Simulation summary

| Formula | System | Functional | Remark | Adsorption energy (negative if bound) [eV] |
|---|---|---|---|---|
| Ru(acac)2(CO)2 adsorbed on Al-terminated RuAl(100) precovered with 14.9 Al per nm² | 1.61 nm² cell, acac: acetylacetonate | rev-vdW-DF2 | this method missed its lab check on clean surfaces; the program warned about an electronic state; an adsorbed state may be short-lived; the layer is metastable | -1.50 |